Calculated properties

Formula; Space group; System; Functional; Result
YAgIn5; #123; -; PET-OMAD-S (machine-learned potential); enthalpy of formation -0.25 eV atom⁻¹
PtCu4; I4/m; (001) surface, 7.4 Å film; optB88-vdW; electronic DOS in a window of about ±0.2 eV centered on the Fermi energy 0.310 states/eV per atom